Computed values

## Ca6In5Sn (Cmmm, No. 65), 119Sn Mössbauer parameters
r²SCAN results
isomer shift against CaSnO3 or SnO2 (Sn): 2.11 mm/s
quadrupole splitting (Sn): -0.30 mm/s
field gradient Vzz (Sn): 3.62 ×10²¹ V/m²
field gradient's asymmetry (Sn): 0.15